Relaxed structures from a DFT study of Cu substituting for Al at the coincidence interface of Al3Sc(111) with Ti(0001)

They can include metastable forms and reference structures, such as a clean host or a free molecule. Learned potentials proposed many of the starting structures, and made any amorphous part.

A periodic cell (Al53CuSc18Ti48), relaxed in r2SCAN with the first 24 atoms held:
120
Lattice="8.6688 5.0049 0 -8.6688 5.0049 0 -2.8896 1.6683 23.6332" pbc="T T T"
Ti -2.883 1.686 19.965
Ti -1.45 4.169 19.965
Ti -8.686 6.691 19.965
Ti -5.773 6.691 19.965
Ti -2.906 6.691 19.965
Ti 0.006 6.691 19.965
Ti 2.873 6.691 19.965
Ti -4.34 9.174 19.965
Ti 1.44 9.174 19.965
Ti -4.34 4.182 20.167
Ti 1.44 4.182 20.167
Ti -1.45 9.187 20.167
Al -2.848 3.321 22.355
Al -0.052 3.321 22.355
Al -10.119 5.904 22.355
Al -4.34 5.904 22.355
Al 1.44 5.904 22.355
Al -5.738 8.326 22.355
Al -2.941 8.326 22.355
Al 0.041 8.326 22.355
Al 2.838 8.326 22.355
Sc -7.229 5.851 22.47
Sc -1.45 5.851 22.47
Sc 4.329 5.851 22.47
Al 1.441 2.49 1.121
Al -8.658 5.022 1.127
Al -5.801 5.024 1.123
Al -2.877 5.024 1.128
Al -0.022 5.026 1.125
Al 2.904 5.025 1.123
Al 5.759 5.026 1.123
Sc -4.338 7.517 1.148
Al -1.448 7.496 1.126
Al 4.332 7.499 1.124
Sc -1.449 2.512 1.152
Sc 1.441 7.517 1.152
Al -1.448 0.844 3.517
Al -5.781 3.347 3.517
Al -2.883 3.346 3.527
Al -0.007 3.344 3.521
Al 2.895 3.342 3.511
Sc -7.228 5.849 3.494
Sc -1.442 5.845 3.507
Al -4.335 5.851 3.517
Al 1.442 5.855 3.52
Sc 4.331 5.851 3.494
Al -2.893 8.348 3.517
Al 0.002 8.343 3.527
Al -2.886 1.683 5.873
Al -0.009 1.687 5.879
Al -7.226 4.173 5.871
Sc -4.33 4.184 5.897
Al -1.416 4.199 5.931
Sc 1.455 4.175 5.865
Al 4.329 4.177 5.872
Al -0.002 6.649 5.932
Al -5.778 6.689 5.873
Al -2.904 6.691 5.869
Al 2.877 6.685 5.879
Sc -1.446 9.18 5.898
Sc -1.464 2.492 8.24
Sc -4.343 7.524 8.234
Sc 1.454 7.547 8.239
Al -4.339 2.539 8.259
Al 1.404 2.603 8.266
Al -5.755 5.02 8.26
Al -2.855 5.01 8.254
Cu 0.015 5.008 8.28
Al 2.793 5.009 8.265
Al 5.787 4.993 8.26
Al -1.423 7.493 8.254
Al -0.023 10.012 8.258
Sc -7.231 5.862 10.533
Sc 4.323 5.853 10.534
Al -2.937 3.381 10.647
Al 0.036 3.397 10.61
Al 1.42 5.795 10.61
Sc -1.445 5.852 10.553
Al -0.051 8.377 10.647
Al -5.738 3.381 10.652
Al 2.85 3.371 10.66
Al -4.337 5.807 10.653
Al 7.216 5.8 10.653
Al -2.852 8.377 10.652
Ti -1.443 2.519 12.83
Ti 1.44 7.512 12.829
Ti -4.339 7.519 12.853
Ti -4.338 2.528 13.043
Ti -5.778 5.012 13.044
Ti -2.903 5.012 13.046
Ti 0.002 5.014 13.027
Ti 2.873 5.016 13.041
Ti -7.233 7.533 13.04
Ti -1.449 7.533 13.044
Ti -2.886 10.02 13.044
Ti -0.014 10.017 13.044
Ti -2.866 1.701 15.262
Ti -1.445 4.155 15.26
Ti -8.698 6.702 15.262
Ti -5.762 6.703 15.265
Ti -2.918 6.704 15.268
Ti 0.022 6.7 15.26
Ti 2.861 6.703 15.262
Ti -4.34 9.163 15.264
Ti 1.44 9.155 15.261
Ti -4.339 4.188 15.376
Ti 1.44 4.187 15.371
Ti -1.45 9.192 15.376
Ti -1.451 2.512 17.63
Ti -4.34 7.517 17.632
Ti 1.438 7.517 17.63
Ti -4.341 2.543 17.744
Ti -5.76 5 17.744
Ti -2.92 5 17.744
Ti 0.019 5.001 17.741
Ti 2.858 5.001 17.742
Ti -7.231 7.549 17.744
Ti -1.451 7.548 17.744
Ti -2.871 10.006 17.744
Ti -0.03 10.006 17.744

A periodic cell (Al53CuSc18Ti48), relaxed in r2SCAN with the first 24 atoms held:
120
Lattice="8.6688 5.0049 0 -8.6688 5.0049 0 -2.8896 1.6683 23.6332" pbc="T T T"
Ti -2.883 1.686 19.965
Ti -1.45 4.169 19.965
Ti -8.686 6.691 19.965
Ti -5.773 6.691 19.965
Ti -2.906 6.691 19.965
Ti 0.006 6.691 19.965
Ti 2.873 6.691 19.965
Ti -4.34 9.174 19.965
Ti 1.44 9.174 19.965
Ti -4.34 4.182 20.167
Ti 1.44 4.182 20.167
Ti -1.45 9.187 20.167
Al -2.848 3.321 22.355
Al -0.052 3.321 22.355
Al -10.119 5.904 22.355
Al -4.34 5.904 22.355
Al 1.44 5.904 22.355
Al -5.738 8.326 22.355
Al -2.941 8.326 22.355
Al 0.041 8.326 22.355
Al 2.838 8.326 22.355
Sc -7.229 5.851 22.47
Sc -1.45 5.851 22.47
Sc 4.329 5.851 22.47
Al 1.44 2.492 1.123
Al -8.657 5.026 1.124
Al -5.801 5.026 1.123
Al -2.879 5.025 1.124
Al -0.022 5.026 1.123
Al 2.901 5.025 1.124
Al 5.758 5.026 1.124
Sc -4.339 7.518 1.149
Al -1.45 7.497 1.122
Al 4.33 7.496 1.122
Sc -1.45 2.513 1.15
Sc 1.44 7.518 1.15
Al -1.449 0.849 3.518
Al -5.787 3.346 3.519
Al -2.892 3.345 3.517
Al -0.008 3.346 3.519
Al 2.889 3.345 3.518
Sc -1.45 5.85 3.491
Sc 4.329 5.849 3.496
Sc -7.229 5.851 3.496
Al -4.339 5.853 3.517
Al 1.44 5.854 3.518
Al -2.896 8.351 3.517
Al -0.002 8.351 3.517
Al -2.887 1.682 5.876
Al -0.003 1.684 5.882
Al -7.226 4.175 5.877
Sc -4.339 4.18 5.898
Al -1.448 4.176 5.872
Sc 1.442 4.182 5.893
Al 4.331 4.179 5.879
Al -5.78 6.686 5.879
Al -2.896 6.687 5.871
Al 0.001 6.688 5.872
Al 2.883 6.682 5.882
Sc -1.446 9.19 5.898
Sc -1.441 2.518 8.247
Al 0.005 5.012 8.248
Sc -4.333 7.517 8.232
Sc 1.443 7.512 8.248
Al -4.338 2.528 8.268
Al 1.465 2.557 8.303
Al -5.766 5.009 8.269
Al -2.914 5.007 8.265
Al 2.863 4.976 8.304
Al 5.791 5.007 8.269
Al -1.45 7.545 8.265
Al -0.014 10.016 8.268
Sc -1.442 5.849 10.542
Al 0.106 3.388 10.649
Cu 2.827 3.382 10.593
Al 1.462 5.739 10.65
Sc 4.333 5.85 10.56
Sc -7.223 5.854 10.561
Al -5.727 3.381 10.659
Al -2.938 3.384 10.658
Al -4.36 5.846 10.654
Al 7.221 5.79 10.659
Al -2.898 8.377 10.653
Al -0.057 8.377 10.659
Ti -1.424 2.522 12.823
Ti -4.369 7.537 12.828
Ti 1.447 7.494 12.823
Ti -2.908 5.018 13.045
Ti 0.004 5.013 13.046
Ti -1.456 7.532 13.045
Ti -4.33 2.522 13.051
Ti -5.767 5 13.052
Ti 2.896 5.015 13.053
Ti -7.222 7.513 13.052
Ti -2.87 10.016 13.052
Ti -0.007 10.011 13.051
Ti -2.863 1.697 15.265
Ti -1.447 4.154 15.261
Ti -8.696 6.701 15.264
Ti -5.759 6.699 15.265
Ti -2.925 6.705 15.258
Ti 0.021 6.7 15.262
Ti 2.861 6.7 15.264
Ti -4.335 9.161 15.265
Ti 1.444 9.153 15.264
Ti -4.334 4.184 15.384
Ti 1.445 4.183 15.358
Ti -1.445 9.187 15.384
Ti -1.451 2.511 17.63
Ti -4.338 7.515 17.632
Ti 1.439 7.518 17.63
Ti -4.339 2.541 17.746
Ti -5.759 4.998 17.746
Ti -2.918 5.001 17.744
Ti 0.023 4.998 17.743
Ti 2.858 4.998 17.746
Ti -7.229 7.549 17.746
Ti -1.451 7.545 17.745
Ti -2.868 10.006 17.746
Ti -0.027 10.005 17.745

A slab (Al53CuSc18Ti48, net moment 13.1 μB), relaxed in r2SCAN with the first 24 atoms held:
120
Lattice="8.6688 5.0049 0 -8.6688 5.0049 0 0 0 34.34" pbc="T T F"
Ti -2.883 1.686 13.433
Ti -0.016 1.686 13.433
Ti 2.897 1.686 13.433
Ti -1.449 4.169 13.433
Ti 4.33 4.169 13.433
Ti -2.906 6.691 13.433
Ti 0.007 6.691 13.433
Ti 2.873 6.691 13.433
Ti 1.44 9.174 13.433
Ti -4.339 4.182 13.634
Ti 1.44 4.182 13.634
Ti 7.22 4.182 13.634
Al -1.449 0.899 15.823
Al -2.848 3.321 15.823
Al -0.051 3.321 15.823
Al 2.932 3.321 15.823
Al 5.728 3.321 15.823
Al -4.339 5.904 15.823
Al 1.44 5.904 15.823
Al 0.042 8.326 15.823
Al 2.839 8.326 15.823
Sc 1.44 0.845 15.938
Sc -1.449 5.85 15.938
Sc 4.33 5.85 15.938
Ti -4.337 2.512 6.525
Ti -1.447 2.507 6.496
Ti 1.442 2.512 6.525
Ti 4.332 2.507 6.496
Ti -5.777 5.007 6.525
Ti -2.897 5.006 6.524
Ti 0.002 5.007 6.524
Ti 2.883 5.006 6.524
Ti 5.781 5.007 6.525
Ti 8.662 5.006 6.525
Ti -1.448 7.517 6.525
Ti 1.442 7.512 6.496
Ti -2.891 1.676 8.725
Ti -0.005 1.675 8.725
Ti 2.889 1.676 8.725
Ti -7.227 4.174 8.725
Ti -1.448 4.174 8.725
Ti 4.331 4.174 8.725
Ti -2.894 6.68 8.725
Ti -0.001 6.681 8.725
Ti 2.885 6.68 8.725
Ti -4.338 4.178 8.772
Ti 1.441 4.178 8.771
Ti 7.221 4.178 8.771
Ti -1.448 2.511 11.129
Ti 4.331 2.511 11.129
Ti 1.441 7.516 11.129
Ti -4.338 2.547 11.215
Ti 1.442 2.546 11.215
Ti -5.751 4.995 11.216
Ti -2.924 4.995 11.216
Ti 0.028 4.995 11.216
Ti 2.855 4.995 11.215
Ti 5.807 4.995 11.216
Ti 8.634 4.995 11.216
Ti -1.448 7.551 11.215
Al -2.877 1.688 18.224
Al -0.021 1.689 18.222
Al 2.904 1.69 18.224
Al -1.448 4.158 18.218
Sc 1.443 4.181 18.247
Al 4.332 4.16 18.223
Al -2.91 6.695 18.224
Al 0.016 6.696 18.22
Al 2.87 6.695 18.222
Al 1.442 9.167 18.222
Sc -4.338 4.182 18.251
Sc 7.221 4.182 18.251
Al -0.004 0.014 20.616
Al -4.338 2.517 20.614
Sc -1.45 2.516 20.588
Al 1.442 2.519 20.615
Sc 4.335 2.513 20.598
Al -5.775 5.019 20.625
Al -2.897 5.017 20.618
Al 0.004 5.014 20.608
Al 2.886 5.017 20.615
Al 5.779 5.012 20.625
Al -1.449 7.528 20.618
Sc 1.44 7.522 20.588
Sc -1.436 5.849 22.944
Al -1.45 0.848 22.973
Sc 1.446 0.854 22.976
Al -5.784 3.354 22.975
Al -2.897 3.361 22.98
Al -0.006 3.352 22.972
Al 2.877 3.358 22.97
Sc 4.331 5.85 22.976
Al -4.311 5.876 23.029
Al 1.44 5.856 22.971
Al -2.899 8.322 23.031
Al -0.013 8.357 22.98
Sc -4.359 4.173 25.324
Sc 1.425 4.198 25.309
Sc 7.224 4.215 25.325
Cu -2.9 6.695 25.34
Al 0.027 1.689 25.36
Al 2.908 1.68 25.362
Al -7.235 4.227 25.355
Al 4.346 4.175 25.362
Al -1.489 4.285 25.358
Al -0.104 6.68 25.36
Al 2.897 6.664 25.36
Al 5.741 6.678 25.357
Sc -1.465 2.542 27.626
Sc 1.415 7.532 27.626
Sc 4.314 2.532 27.684
Al -2.878 5.086 27.729
Al -1.491 7.486 27.737
Al 0.006 0.057 27.804
Al 1.423 2.503 27.816
Al -0.029 5.041 27.813
Al -5.83 5.051 27.802
Al 2.895 5.051 27.812
Al 5.73 5.052 27.801
Al 4.304 7.5 27.806

A slab (Al53CuSc18Ti48, net moment 13.1 μB), relaxed in r2SCAN with the first 24 atoms held:
120
Lattice="8.6688 5.0049 0 -8.6688 5.0049 0 0 0 34.34" pbc="T T F"
Ti -2.883 1.686 13.433
Ti -0.016 1.686 13.433
Ti 2.897 1.686 13.433
Ti -1.449 4.169 13.433
Ti 4.33 4.169 13.433
Ti -2.906 6.691 13.433
Ti 0.007 6.691 13.433
Ti 2.873 6.691 13.433
Ti 1.44 9.174 13.433
Ti -4.339 4.182 13.634
Ti 1.44 4.182 13.634
Ti 7.22 4.182 13.634
Al -1.449 0.899 15.823
Al -2.848 3.321 15.823
Al -0.051 3.321 15.823
Al 2.932 3.321 15.823
Al 5.728 3.321 15.823
Al -4.339 5.904 15.823
Al 1.44 5.904 15.823
Al 0.042 8.326 15.823
Al 2.839 8.326 15.823
Sc 1.44 0.845 15.938
Sc -1.449 5.85 15.938
Sc 4.33 5.85 15.938
Ti -0.007 0.008 6.526
Ti -4.338 2.518 6.525
Ti -1.448 2.513 6.497
Ti 1.442 2.519 6.524
Ti 4.331 2.513 6.496
Ti -5.778 5.013 6.526
Ti -2.897 5.013 6.525
Ti 0.001 5.013 6.525
Ti 2.882 5.013 6.524
Ti 5.78 5.013 6.524
Ti -1.448 7.524 6.524
Ti 1.442 7.518 6.498
Ti -2.891 1.681 8.726
Ti -0.005 1.681 8.726
Ti 2.888 1.681 8.726
Ti -7.227 4.179 8.727
Ti -1.448 4.179 8.726
Ti 4.331 4.179 8.725
Ti -2.895 6.685 8.725
Ti -0.002 6.686 8.726
Ti 2.884 6.685 8.726
Ti -4.338 4.182 8.771
Ti 1.441 4.183 8.771
Ti 7.22 4.183 8.771
Ti -1.448 2.512 11.13
Ti 4.331 2.512 11.129
Ti 1.441 7.517 11.129
Ti -4.338 2.548 11.214
Ti 1.442 2.548 11.215
Ti -5.752 4.997 11.216
Ti -2.924 4.997 11.215
Ti 0.028 4.997 11.216
Ti 2.855 4.996 11.216
Ti 5.807 4.997 11.216
Ti 8.634 4.997 11.215
Ti -1.448 7.553 11.214
Al -2.877 1.692 18.221
Al -0.022 1.691 18.223
Al 2.902 1.691 18.223
Sc -4.34 4.182 18.249
Al -1.45 4.161 18.22
Al 4.329 4.161 18.221
Sc 7.219 4.184 18.248
Al -2.912 6.696 18.223
Al 0.012 6.696 18.221
Al 2.868 6.695 18.223
Al 1.439 9.165 18.221
Sc 1.44 4.183 18.254
Al -0.009 0.014 20.617
Al -4.341 2.522 20.617
Sc -1.449 2.519 20.588
Al 1.438 2.522 20.62
Sc 4.326 2.518 20.59
Al -5.785 5.018 20.616
Al -2.899 5.018 20.616
Al -0.004 5.019 20.62
Al 2.88 5.019 20.621
Al 5.774 5.02 20.616
Al -1.451 7.527 20.615
Sc 1.438 7.519 20.589
Sc 1.436 0.848 22.981
Al -1.451 0.854 22.976
Al -5.789 3.351 22.975
Al -2.896 3.353 22.974
Al -0.006 3.355 22.983
Al 2.884 3.353 22.99
Al 5.772 3.361 22.969
Al -4.347 5.851 22.969
Sc -1.455 5.859 22.977
Al 1.438 5.854 22.984
Sc 4.329 5.861 22.982
Al -0.006 8.359 22.974
Sc -4.35 4.189 25.313
Sc 7.212 4.196 25.314
Al 0.01 1.669 25.371
Al 2.859 1.667 25.363
Al -7.235 4.218 25.385
Al -1.469 4.205 25.363
Sc 1.428 4.194 25.358
Al 4.331 4.222 25.363
Al -2.89 6.686 25.35
Al -0.027 6.698 25.365
Al 2.905 6.685 25.372
Al 5.746 6.681 25.387
Cu -0.205 5.14 27.4
Sc 4.341 2.514 27.647
Sc -1.434 2.528 27.686
Al 2.969 5.039 27.749
Sc 1.441 7.509 27.686
Al 1.47 2.441 27.75
Al -5.796 5.022 27.835
Al -2.847 5.048 27.773
Al 5.769 5.033 27.833
Al -1.448 7.471 27.777
Al 0.02 0.014 27.852
Al -4.323 2.502 27.852
